{"compound": "wurtzite beryllium telluride", "system": "-0.75% (0001) biaxial strain", "method": "GFN1-xTB (tight binding)", "energy relative to the unstrained cell [meV/atom]": 1.628, "mean in-plane stress, positive in tension [GPa]": -1.653}